With RPBE//r²SCAN+rVV10, we obtain for the reaction B(C2H5)3(g) + H* → B(C2H5)2* + C2H6(g) (exchange with a surface group; the molecule's C atom bonds to the surface group's H atom, and the rest of the molecule stays on the surface) at a surface In atom on H-covered InN(0001) (H on three top atoms in four, 1.30 nm² cell) (remark: not checked against measurements) an energy of adsorption before reaction, with negative values for bound states of 0.51 eV, an energy of the separated products relative to the separated reactants of 0.14 eV, a pre-desorption reaction energy, from separated reactants to adsorbed products of 0.27 eV and an energy needed to release the adsorbed product into the gas phase of -0.13 eV.
With rev-vdW-DF2, we obtain for the reaction Rh(cod)(Cp)* → Rh(cyclo[CCHCHCHCH])(cod)* + H* on Rh(211) precovered with 7.9 O per nm² (1.78 nm² cell, cod: 1,5-cyclooctadiene) (remark: this method missed its lab check on clean surfaces' barriers; the surface itself rearranges; the layer rearranges into a higher form than its reference, and a lower one may exist) a TS energy vs. gas-phase reactant of 0.06 eV and a ΔETS relative to the clean surface (gas-phase reference for both) of 2.76 eV.
With r²SCAN-D4/SMD//B3LYP-D4, we obtain for the aqueous cleavage of the Si-Si bond of SiH(OH)2-SiH3 (a cluster model of silicon) by NH2O⁻ (3 further explicit waters, etchant at 1 mol/L, associative path) (remark: this method missed its lab check) a G_rel of the product complex (25 °C, reference: infinitely separated reactants) of -118.7 kJ mol⁻¹.
Calculations on the reaction Ru(C6H6)(tmm)* → Ru(CH2C(CH)CH2)(C6H6)* + H* on Ru(0001) precovered with 7.5 NH per nm² (1.59 nm² cell, tmm: trimethylenemethane) with harmonic transition-state theory on RPBE//rev-vdW-DF2 (remark: the layer has a lower arrangement that the search missed; may be too fast, as any rise to the separated fragments isn't counted; the reactant is unbound in this method, so this means little) yield a lg(k_fwd/s⁻¹) at 200 °C of 8.4, a lg(k_fwd/s⁻¹) at 300 °C of 9.1 and a lg(k_fwd/s⁻¹) at 400 °C of 9.7.
Calculations on the dissociation of adsorbed CH3CCH into adsorbed CH2CCH and H on the Co/Si-terminated CoSi2(110) surface with rev-vdW-DF2 (remark: not checked against measurements) yield a ΔE_rxn (species adsorbed separately) of 0.55 eV.
Calculations on the reaction O-Ti(C5Me5)(OMe)2* + O3 → O-Ti(OMe)2(C5Me5O3)* (oxidant's insertion; following O-H* + Ti(C5Me5)(OMe)3 → O-Ti(C5Me5)(OMe)2* + MeOH; the grafted Ti is bonded to one O of the surface) on α-cristobalite SiO2(101) terminated by 4.9 non-geminal single silanol groups per nm² (A = 1.63 nm² per surface cell) with transition-state theory on r²SCAN+rVV10 (remark: not checked against measurements; one determinant describes ozone poorly) yield a log₁₀ of the rate of crossing the barrier from the gas, per free site, in s⁻¹, at p = 1 Torr and T = 100 °C of 2.2, a log₁₀ of the rate of crossing the barrier from the gas, per free site, in s⁻¹, at p = 1 Torr and T = 200 °C of 2.1, a log₁₀ of the rate of crossing the barrier from the gas, per free site, in s⁻¹, at p = 1 Torr and T = 300 °C of 2.0, a log₁₀ of the rate of crossing the barrier from the gas, per free site, in s⁻¹, at p = 1 Torr and T = 400 °C of 2.0, a log10 of the rate constant in s⁻¹ from the adsorbed state at 100 °C of 7.7 and a log10 of the rate constant in s⁻¹ from the adsorbed state at 200 °C of 8.6.
Calculations on the reaction RhF6* → RhF5* + F* on Si-terminated MnP-type RhSi(011) (axes b < a < c) precovered with 7.6 CH3 per nm² (in-plane cell area 1.58 nm²) with harmonic transition-state theory on rev-vdW-DF2 (remark: this method missed its lab check on clean surfaces' barriers; the layer rearranges into a higher form than its reference, and a lower one may exist; the search may have missed a lower arrangement of the layer; may be too fast, as any rise to the separated fragments isn't counted) yield a lg(k_fwd/s⁻¹) at 200 °C of 9.4, a lg(k_fwd/s⁻¹) at 300 °C of 10.0 and a lg(k_fwd/s⁻¹) at 400 °C of 10.3.
With r²SCAN+rVV10, we obtain for a C atom (bonded to 3 H and N; 5.4 Å above the adsorbate-free surface's top heavy atom; one of 4 alike) of intact adsorbed HfCp(NMe2)3 on hydroxylated (001) face of anatase-phase TiO2 bearing 4.7 terminal OH groups per square nanometer (areal coverage of 0.78 per square nanometer) (remark: the real surface's full reconstruction is left out; at best metastable, as a reacted form is lower) a length of the shortest carbon–hydrogen bond of 1.09 Å, a max. C-H bond distance of 1.10 Å and an internuclear distance of the carbon-nitrogen bond of 1.45 Å.
With r²SCAN on HSE06 geometries, we obtain for the N_i-B_Al associate in wurtzite aluminum nitride (space group P63mc) (charge +1, spin 1, about Cs symmetry, nucleus: N with 1 N at 1.27 Å, 1 B at 1.62 Å and 1 Al at 2.02 Å, part of the defect and with the most spin) (remark: the ground state is unsure; in a test radical the isotropic part was over 25% off the all-electron value) an isotropic hyperfine parameter A_iso of ¹⁴N of 26.6 MHz and a ¹⁴N anisotropic hyperfine constant b (A∥ = a + 2b) of 14.6 MHz.
Calculations on an O atom (bonded to 2 In and 1 Ga; 2.67 Å from the defect) at an O vacancy (charge 0; the missing O was bonded to 2 In and 2 Ga; nearest metals Ga at 1.6 Å, Ga at 1.7 Å, In at 2.6 Å, In at 2.8 Å and Ga at 3.4 Å) in amorphous In-Ga-O with In:Ga = 2:1 with HSE06 on r²SCAN geometries (remark: such values missed their lab check; a learned potential made the glass; includes a lasting rearrangement of the glass) yield a ¹⁷O quadrupole coupling constant (C_Q) of 5.15 MHz.
Calculations on gaseous ZrCp(OH)2 (name: (cyclopentadienyl)dihydroxozirconium) with G0W0@ωB97X-D3(BJ)//ωB97X-D3(BJ) (remark: not checked against measurements) yield an ionization energy of occupied level 7, counted from the highest, degenerate levels grouped of 11.8 eV, an ionization energy of occupied level 8, counted from the highest, degenerate levels grouped of 13.2 eV, an ionization energy of occupied level 9, counted from the highest, degenerate levels grouped of 13.5 eV, an ionization energy of occupied level 10, counted from the highest, degenerate levels grouped of 13.8 eV, an ionization energy of occupied level 11, counted from the highest, degenerate levels grouped of 16.1 eV and an ionization energy of occupied level 12, counted from the highest, degenerate levels grouped of 17.6 eV.
Calculations on a Ga atom (bonded to 5 O; 3.65 Å from the defect) at an O vacancy holding two H (charge 0; as two H on metals; the missing O was bonded to 3 Ga; nearest metals Ga at 1.8 Å, Ga at 1.9 Å, Ga at 2.0 Å, Ga at 2.8 Å and Ga at 3.2 Å) in Ga2O3 in the amorphous state with r2SCAN (remark: not checked against measurements; a learned potential made the glass; with the core hole its sign may differ) yield an initial-state Ga 1s core-level shift (CLS) from the mean Ga binding energy in the defect-free film of -0.08 eV and a Ga 1s binding energy shift without final-state effects, relative to the same atom in the absence of the defect of 0.01 eV.
Calculations on the reaction Si-C + CH3OH → Si-OCH3 + H-C of one molecule with one Si-C bond in amorphous SiBCN with 8% H (modelled as Si28B24N54C8H10) (at one 1.82 Å bond picked for a low transition state, with the attacked Si bonded to 3 N and 1 C, and the leaving C to 1 B and 2 Si at angles of 106° and 133° to the bond, in the product) with r²SCAN+rVV10 (remark: the glass is a bond-switching model; other bonds change too; the attacked bond doesn't fully break) yield a Si···C separation of the attacked centre and the leaving atom of 2.00 Å, a Si(attacked)–O(molecule) distance of 1.76 Å, a distance between the O of the molecule and the transferred H of 2.32 Å and a C···H distance (leaving atom to transferred atom) of 1.11 Å.
Calculations on Ca on Zr's site next to a vacancy of O in monoclinic ZrO2 (space group P21/c) (charge +1, spin 1/2, on the O site with 3 Zr at a mean 2.09 Å, about C1 symmetry, nucleus: Zr with 7 O at 2.03 to 2.27 Å, 2.15 Å from the atom with the most spin) with DD-PBE0 on HSE06 geometries (remark: this charge is never the stable one; the isotropic part lacks core polarization) yield a ⁹¹Zr anisotropic hyperfine coupling constant b (A∥ = a + 2b) of 0.35 MHz.
Calculations on gaseous ClO2F (name: fluorodioxochlorine) with G0W0@ωB97X-D3(BJ)//ωB97X-D3(BJ) yield an ionization energy of occupied level 7, counted from the highest, degenerate levels grouped of 18.9 eV and an ionization energy of occupied level 8, counted from the highest, degenerate levels grouped of 19.6 eV.
With PBEsol + Kubo-Greenwood, we obtain for randomly placed Ta atoms on Al sites in NiAl (space group Pm-3m) (2.8 per 100 lattice sites, or 6% of the Al sites, begun with parallel moments, atoms at rest, averaged over directions) a spin-resolved residual resistivity for spin aligned with the starting magnetization of 61 micro-ohm cm and a single-spin-channel residual resistivity ρ0 (spin antiparallel to the initial magnetisation) of 61 micro-ohm cm.
With HSE06 (partly with r²SCAN force constants) + T-matrix and Boltzmann transport, we obtain for the point defect Ta_i in α-gallium nitride (charge state +3, free-carrier scattering neglected, directionally averaged) (remark: the same calculation in r2SCAN missed its lab check on dopants that give free carriers; the defect's scattering is probably a little low; rough, as a distortion around the defect is nearly unstable) a defect concentration for a 10% reduction in lattice thermal conductivity at 300 K of 1.1e+18 cm^-3 and a defect concentration for a 50% reduction in lattice thermal conductivity at 300 K of 1.6e+19 cm^-3.
Calculations on the V_P-S_P associate in zinc blende indium phosphide (charge +1, spin 1/2, about C1 symmetry, nucleus: S with 3 In at 2.58 to 2.61 Å, part of the defect, 6.27 Å from the atom with the most spin) with r²SCAN on HSE06 geometries (remark: this charge is never the stable one; the isotropic part lacks core polarization) yield an A_iso(³³S) of 24.5 MHz and a uniaxial hyperfine constant (A∥ − a)/2 of sulfur-33 of 1.10 MHz.
With PBEsol at r²SCAN's lattice, we obtain for N on O's site next to Sb on Sn's site in rutile SnO2 (space group P42/mnm) (charge 0, Cs symmetry) a N–Sb bond length at the defect of 1.973 Å.
Calculations on a free-standing (010)-oriented film of polar orthorhombic HfO2 (Pmn21, 6 cation layers thick) (2 adsorbed H2O per face per 26 Å² surface unit cell, indices based on a 3.4 × 5.1 × 3.8 Å unit cell) with PBEsol on r²SCAN+rVV10 geometries (remark: not checked against measurements; sensitive to the arrangement of H) yield an absolute electrostatic potential energy difference between the vacuum regions on either side of the slab of 0.01 eV.
With DD-RSH-CAM, we obtain for the point defect Ca_Al in Ga7AlAs8 (space group F-43m) (chemically ordered alloy) (remark: spin-orbit coupling matters here, and is left out; may be too deep; this method missed its lab check) a (0/-1) charge transition level above the VBM of 0.36 eV and a (0/-1) charge transition level below the CBM of 1.35 eV.
With harmonic transition-state theory on r²SCAN+rVV10//rev-vdW-DF2, we obtain for the dissociation of adsorbed CH3CH(CH3)CH(CH3)CH3 into adsorbed CH3CH(CH3)C(CH3)CH3 and H on the Al/Ru-terminated RuAl(110) surface (remark: the same calculation in rev-vdW-DF2 missed its lab check on barriers; the slab's lower magnetic state isn't used) a lg(k_fwd/s⁻¹) at 200 °C of 3.6, a lg(k_fwd/s⁻¹) at 300 °C of 5.2, a lg(k_fwd/s⁻¹) at 400 °C of 6.3, a log10 of the reverse rate constant in s⁻¹ at 300 °C, per site at unit coverages of 5.1 and a log10 of the reaction probability per incident gas molecule at 300 °C of -3.7.
With ωB97M-V/SMD//B3LYP-D4 with 12 explicit outer waters, we obtain for [Bi(NO3)(OH)(H2O)5]⁺ in aqueous solution (pentagonal bipyramidal, singlet, ligand bound by 1 O; ligand, in any protonation state: nitrate) (remark: a species may have a lower form) a total charge on the outer waters from IAO population analysis of 0.30 e.
With ωB97M-V//ωB97X-D3(BJ), we obtain for the gas-phase oxidative addition NbCp(CO)3 + CH4 → NbH(CH3)Cp(CO)3 an Eckart transmission coefficient for the highest-energy transition state at 100 °C of 2, an Eckart transmission coefficient for the highest-energy transition state at 200 °C of 1.5, an Eckart transmission coefficient for the highest-energy transition state at 300 °C of 1.3 and an Eckart transmission coefficient for the highest-energy transition state at 400 °C of 1.2.
Calculations on the band of the Si-H stretch of SiH bonded to Ge and two Si (one mode per cell) beside the reacting site before the step GeH4(g) → GeH3* + H* (at two bonded surface atoms (bare Ge and bare Ge)) on otherwise H-terminated Si(110) (in-plane cell area of 1.3 nm²) with PBEsol yield a harmonic normal-mode frequency of 2061 cm-1.
Calculations on the vapor-phase ligand metathesis of Ti(CH3)Cl3 with SiH2I2 giving Ti(CH3)Cl2I and SiH2ClI with CCSD(T)//ωB97X-D3(BJ) (remark: not checked against measurements) yield an enthalpy change of the reaction at 298 K of -3.7 kJ mol⁻¹.
Calculations on a surface Ni atom (bonded to 9 Ni, and to Mo of the adsorbate; 0.1 Å below the adsorbate-free surface's top heavy atom) beside reacted MoO2Cl2 (split into ClMoO2 (on Ni) and Cl (on Ni)) on bare Ni(111) (coverage 1.20 per nm²) with r²SCAN ΔSCF on r²SCAN+rVV10 geometries (remark: its lab check passed, but had no case like this; other products may be lower; about the mean of a spin-split line) yield a XPS chemical shift of Ni 2p3/2 from the substrate component of 0.66 eV, an initial-state term of ΔEB(Ni 2p3/2) relative to the substrate line of 0.16 eV and a final-state contribution to the Ni 2p3/2 core-level shift relative to the substrate peak of 0.50 eV.
Calculations on interstitial H near the interface of HfO2 on GaN(0001) (5.1 Å into the GaN from interface 2, the N face, (000-1), of GaN against HfO2, bonded to 1 N at charge +1, bonded to 3 Ga at charge -1) with TASK (remark: one site in one model; a metastable level in HSE06; the same calculation in HSE06 missed its lab check) yield an ε(0/-1) − E_VBM, GaN of 1.25 eV.
Calculations on Sc(Me-amd)Cp adsorbed on Sc/Si-terminated ScSi(010) (axes c < a < b) (Me-amd: N,N'-dimethylacetamidinate) with optB88-vdW//rev-vdW-DF2 (remark: the same calculation in rev-vdW-DF2 missed its lab check) yield a formation energy taking Sc(s), CH4(g), NH3(g) and H2(g) as the reference states of 4.82 eV.
Calculations on In on Si's site in NbSi2 (space group P6222) with optB86b-vdW on r²SCAN geometries (remark: not checked against measurements) yield a solution energy of In relative to bulk In and bulk Si of 1.77 eV.
With r²SCAN-D4//ωB97X-D3(BJ), we obtain for the reactant complex of the gas-phase oxidative addition Ru(cod)(CO)2 + CH3OH → RuH(CH3O)(cod)(CO)2 (singlet; cod: 1,5-cyclooctadiene) (remark: not checked against measurements) an enthalpy relative to the separated reactants at 298 K of -35.5 kJ mol⁻¹.
With LAK on r²SCAN geometries, we obtain for an O atom (bonded to 1 In and 2 Ga at 1.85 to 2.12 Å) in amorphous In-Ga-O with In:Ga = 1:1 (melt-quench model no. 5, without defects) (remark: such values missed their lab check; a learned potential made the glass) a ¹⁷O quadrupole coupling constant (C_Q) of 5.36 MHz.